Within r²SCAN+rVV10 on rescaled r²SCAN geometries, Cl trapped at a vacancy in Pt (space group Fm-3m) (vacancies in equilibrium, under 1 bar each of HCl and H2, if no compound forms) (remark: not checked against measurements; run without spin, though r2SCAN would give the crystal moments) is found to have a log10 of the chlorine solubility (atoms per host atom) at 100 °C of -50.8, a log10 of the chlorine solubility (atoms per host atom) at 400 °C of -29.8 and a log10 of the chlorine solubility (atoms per host atom) at 800 °C of -20.0.
Cl at a vacancy trap site in tantalum (Ta) (space group Im-3m, cubic) (vacancies in equilibrium, under 1 bar each of HCl and H2, if no compound forms) was studied in RPBE on rescaled r²SCAN geometries (remark: not checked against measurements), where its log10 of the chlorine solubility (atoms per host atom) at 100 °C equals -42.2, its log10 of the chlorine solubility (atoms per host atom) at 400 °C equals -25.2 and its log10 of the chlorine solubility (atoms per host atom) at 800 °C equals -17.2.
Within r²SCAN+rVV10 on rescaled r²SCAN geometries, interstitial Cl in Cu (space group Fm-3m) (under 1 bar of Cl2, if no compound forms) (remark: not checked against measurements; the small cell strains the interstitial, raising its energy) is found to have a log10 of the chlorine solubility (atoms per host atom) at 100 °C of -60.7, a log10 of the chlorine solubility (atoms per host atom) at 400 °C of -35.7 and a log10 of the chlorine solubility (atoms per host atom) at 800 °C of -24.1.
Within RPBE on rescaled r²SCAN geometries, Cl at a vacancy trap site in tungsten (W) (space group Im-3m, cubic) (vacancies in equilibrium, under 1 bar each of HCl and H2, if no compound forms) (remark: not checked against measurements) is found to have a log10 of the chlorine solubility (atoms per host atom) at 100 °C of -77.7, a log10 of the chlorine solubility (atoms per host atom) at 400 °C of -44.8 and a log10 of the chlorine solubility (atoms per host atom) at 800 °C of -29.5.
Within r²SCAN+rVV10 on rescaled r²SCAN geometries, Cl trapped at a vacancy in Pd (space group Fm-3m) (vacancies in equilibrium, under 1 bar of Cl2, if no compound forms) (remark: not checked against measurements; run without spin, though r2SCAN would give the crystal moments) is found to have a log10 of the chlorine solubility (atoms per host atom) at 100 °C of -18.0, a log10 of the chlorine solubility (atoms per host atom) at 400 °C of -11.2 and a log10 of the chlorine solubility (atoms per host atom) at 800 °C of -8.0.
Cl at a vacancy trap site in nickel (Ni) (space group Fm-3m, cubic) (ferromagnetic, vacancies in equilibrium, under 1 bar each of HCl and H2, if no compound forms) was studied in RPBE (remark: not checked against measurements), where its log10 of the chlorine solubility (atoms per host atom) at 100 °C equals -49.7, its log10 of the chlorine solubility (atoms per host atom) at 400 °C equals -29.0 and its log10 of the chlorine solubility (atoms per host atom) at 800 °C equals -19.3.
Within RPBE on rescaled r²SCAN geometries, Cl in an interstitial position (Cl(i)) in copper dialuminide (CuAl2) (space group I4/mcm, tetragonal) (under 1 bar each of HCl and H2, if no compound forms) (remark: not checked against measurements) is found to have a log10 of the chlorine solubility (atoms per host atom) at 100 °C of -35.8, a log10 of the chlorine solubility (atoms per host atom) at 400 °C of -22.3 and a log10 of the chlorine solubility (atoms per host atom) at 800 °C of -15.9.
Cl in an interstitial position (Cl(i)) in OsAl (space group Pm-3m, cubic) (under 1 bar each of HCl and H2, if no compound forms) was studied in r²SCAN+rVV10 on rescaled r²SCAN geometries (remark: not checked against measurements), where its log10 of the chlorine solubility (atoms per host atom) at 100 °C equals -97.1, its log10 of the chlorine solubility (atoms per host atom) at 400 °C equals -56.2 and its log10 of the chlorine solubility (atoms per host atom) at 800 °C equals -37.1.